Computed values

RuCuAl4 (P4/mmm, tetragonal), -1% isotropic strain within the (001) plane
functional: r2SCAN
calculated bandgap: 0.00 eV

Zr2N2O (I4/mmm, tetragonal)
functional: PBE
calculated bandgap: 1.59 eV

SrCu2Sb2 (P-3m1, trigonal)
functional: PBEsol
DOS within ~0.2 eV of EF: 0.445 states/eV per atom
unscreened plasma energy averaged over polarisation directions: 4.032 eV
bare in-plane plasma frequency ωp,ab: 4.149 eV
Drude plasma energy ħω_p along the c axis: 3.787 eV
⟨ρλ⟩ (orientational average): 18.42 10⁻¹⁶ Ω m²
product of resistivity and electron mean free path in the ab plane: 17.13 10⁻¹⁶ Ω m²

Ti6IrAg (Pm-3, cubic)
functional: revTPSS
DOS within ~0.2 eV of EF: 1.286 states/eV per atom

TiMoTe4, ultrathin sheet
functional: PBEsol
remark: doubtful
E_vac − EF: 5.01 eV

Cs2RbTaO8 (I-42m), +3% biaxial strain in the (001) plane
functional: LDA
V/N: 17.4 Å3/atom

Pt2NiCuAl5 (P3m1), at 1.5 GPa
functional: PBEsol
V/N: 15.9 Å3/atom

TiIr2Al3 (P-3m1)
functional: MACE-MPA-0 (machine-learned potential)
V/N: 15.0 Å3/atom